DFT results

Ti-substituted InGaZnO₄ (R3m, 25% of the In sublattice, 3.1×10²¹ cm⁻³), Ga and Zn ordered into separate layers, periodic impurities in the neutral charge state, lattice vectors from r2SCAN before doping, SOC off
functional: TASK on r2SCAN geometries
remark: not checked against measurements; dopant states pin the Fermi level, so the carrier count is an estimate
Fermi level above the conduction band edge: 0.377 eV